DFT results

Compound	Space group	Theory	BSE refractive index at 589 nm
ordered Mg0.8Zn0.2O	I4/mmm, tetragonal	HSE06+BSE	1.877
Y2ZnGeO6	R3, rhombohedral	HSE06+BSE	2.038